Calculated properties

formula & space group & case & theory & remark & result \\
\hline
BN & F-43m & Pb substituting for B, 1 in 27 & DFT-LDA & doubtful & net spin magnetisation per cell 0.438 μB; largest on-site spin moment 0.071 μB \\
NbWV2S8 & P3m1 & Y substituting for Nb, 1 in 4 & HISS & - & net spin magnetisation per cell 8.094 μB; largest on-site spin moment 1.187 μB \\
CuGa2AsSe2 & I-4m2 & Bi substituting for Se, 1 in 10 & r2SCAN meta-GGA & - & net spin magnetisation per cell 1 μB; largest on-site spin moment 0.183 μB \\
indium gallium aluminum arsenide InGaAlAs3 & P3m1 & neutral missing As atom (VAs) (next to 3 Al and 1 In), periodic cell with 24 atoms & r2SCAN meta-GGA & doubtful: the moment doesn't fit the electron count, so bands are partly filled on this k-mesh & net spin magnetisation per cell 0.789 μB; largest on-site spin moment 0.049 μB \\
Ag2Cr2O7 & C2/m & Pb substituting for Ag, 1 in 6 & r2SCAN+rVV10 & - & net spin magnetisation per cell 1 μB; largest on-site spin moment 0.269 μB \\
SrH4O2I2 & C2/m & Te substituting for I (TeI), sublattice concentration 1/6 & r2SCAN meta-GGA & - & net spin magnetisation per cell 1 μB; largest on-site spin moment 0.495 μB \\
ScLaB2O6 & R-3 & Hf substituting for Sc (HfSc), sublattice concentration 1/4 & DFT (PBEsol) & - & net spin magnetisation per cell 0.979 μB; largest on-site spin moment 0.111 μB \\
InSb2S4F & - & Ge substituting for Sb (GeSb) (5-fold site) in a sheet, sublattice concentration 1/8 & EV93 & - & net spin magnetisation per cell 1 μB; largest on-site spin moment 0.288 μB \\
Zn3Se2Te & P3m1 & Bi substituting for Se (BiSe) (site 1 of 4), sublattice concentration 1/16 & r2SCAN meta-GGA & doubtful: the moment doesn't fit the electron count, so bands are partly filled on this k-mesh & net spin magnetisation per cell 0.796 μB; largest on-site spin moment 0.213 μB \\
half-Heusler PtTiGe & F-43m & Mo substituting for Ge (MoGe), Mo doping level: 12.5% & DFT-LDA & - & net spin magnetisation per cell 2 μB; largest on-site spin moment 0.776 μB \\
AgNi2IO6 & R3 & neutral Ni-on-Ag antisite, 40-atom cell & WC & doubtful & net spin magnetisation per cell 9 μB; largest on-site spin moment 1.511 μB \\
y-YDS & - & H substituting for O (HO) (site 5 of 5), sublattice concentration 1/28 & AK13 & - & net spin magnetisation per cell 0.999 μB; largest on-site spin moment 0.175 μB \\
Ti4VN4 & I4/m & Mn substituting for V, 1 in 4 & HISS & - & net spin magnetisation per cell 6.326 μB; largest on-site spin moment 2.680 μB \\
4H-SiC & P63mc & Ag substituting for Si (site 1 of 2), 2.78% Ag & r2SCAN meta-GGA & doubtful: the moment doesn't fit the electron count, so bands are partly filled on this k-mesh & net spin magnetisation per cell 1.22 μB; largest on-site spin moment 0.232 μB \\
InBa3Se4Cl & I4/mcm & neutral missing Cl atom (VCl), periodic cell with 36 atoms & DFT (PBEsol) & doubtful & net spin magnetisation per cell 0.500 μB; largest on-site spin moment 0.015 μB \\
hexagonal magnesium boronitride & - & Hf substituting for Mg (HfMg) (3-fold site), sublattice concentration 1/18 & r2SCAN meta-GGA & doubtful & net spin magnetisation per cell 0.250 μB; largest on-site spin moment 0.034 μB \\
BiNbO4 (bismuth orthoniobate) & C2/c & W substituting for Nb (WNb), sublattice concentration 1/4 & r2SCAN+D3(BJ)-ATM & - & net spin magnetisation per cell 1 μB; largest on-site spin moment 0.450 μB \\
WMo3 intermetallic & Fm-3m & Fe substituting for Mo (FeMo) (next to 8 Mo), sublattice concentration 1/24 & DFT (PBEsol) & doubtful: the moment doesn't fit the electron count, so bands are partly filled on this k-mesh & net spin magnetisation per cell 4.177 μB; largest on-site spin moment 2.626 μB \\
Zn4Se3Te & Pmm2 & Sb substituting for Te (SbTe), sublattice concentration 1/4 & rVV10 & doubtful: the moment doesn't fit the electron count, so bands are partly filled on this k-mesh & net spin magnetisation per cell 0.573 μB; largest on-site spin moment 0.102 μB \\
GaP (gallium monophosphide) & - & W substituting for Ga (WGa), sublattice concentration 1/16 & r2SCAN+D3(BJ) & - & net spin magnetisation per cell 1 μB; largest on-site spin moment 0.540 μB \\
Rb2Ti6O13 (rubidium hexatitanate) & C2/m & neutral missing O atom (VO) (site 3 of 7), periodic cell with 42 atoms & DFT (PBEsol) & - & net spin magnetisation per cell 2 μB; largest on-site spin moment 0.194 μB \\
CdZnSeTe & I212121 & Bi substituting for Se (site 2 of 2), 1 in 8 & r2SCAN+D4 & doubtful & net spin magnetisation per cell 0.333 μB; largest on-site spin moment 0.079 μB \\
MgFeAlO4 & Imma & neutral Al-on-Mg antisite, 28-atom cell & r2SCAN meta-GGA & doubtful & net spin magnetisation per cell 0.002 μB; largest on-site spin moment 4.025 μB \\
Tl2PtCl4Br2 & I4/mmm & Sb substituting for Pt, 1 in 4 & DFT (PBEsol) & doubtful: the moment doesn't fit the electron count, so bands are partly filled on this k-mesh & net spin magnetisation per cell 0.778 μB; largest on-site spin moment 0.139 μB \\
TcK3C4N4O2 & P-1 & neutral missing K atom (VK) (6-fold site), periodic cell with 28 atoms & r2SCAN+D3(BJ) & - & net spin magnetisation per cell 1 μB; largest on-site spin moment 0.270 μB \\
CoPt9Pd2 intermetallic & P4/mmm & Ni substituting for Co (NiCo), sublattice concentration 1/4 & r2SCAN meta-GGA & not the ground state; doubtful & net spin magnetisation per cell 15.76 μB \\
wurtzite CdTe & P63mc & Ta substituting for Cd, 1 in 18 & DFT (PBEsol) & doubtful: the moment doesn't fit the electron count, so bands are partly filled on this k-mesh & net spin magnetisation per cell 2.75 μB; largest on-site spin moment 1.409 μB \\
Sr3Ga3Ge2NbO14 & P321 & Co substituting for Ga, 1 in 6 & r2SCAN+rVV10 & - & net spin magnetisation per cell 4 μB; largest on-site spin moment 2.929 μB \\
MgCeNi4 intermetallic & F-43m & Ca substituting for Mg (CaMg), sublattice concentration 1/8 & r2SCAN meta-GGA & doubtful: the moment doesn't fit the electron count, so bands are partly filled on this k-mesh & net spin magnetisation per cell 0.690 μB; largest on-site spin moment 0.159 μB \\
galena (PbS) & Fm-3m & Sb substituting for S, 12.5% Sb & HSE06 hybrid DFT & doubtful & net spin magnetisation per cell 0.000 μB; largest on-site spin moment 0.000 μB \\
lutetium titanium oxide Lu2TiO5 & C2/c & neutral missing Lu atom (VLu), periodic cell with 32 atoms & DFT (PBEsol) & doubtful: the cell isn't fully relaxed & net spin magnetisation per cell 3 μB; largest on-site spin moment 0.697 μB \\
Ag2SbBS4 & Pmn2_1 & neutral B-on-S antisite (BS) (site 1 of 3), periodic cell with 32 atoms & r2SCAN+D3(BJ) & - & net spin magnetisation per cell 1 μB; largest on-site spin moment 0.151 μB \\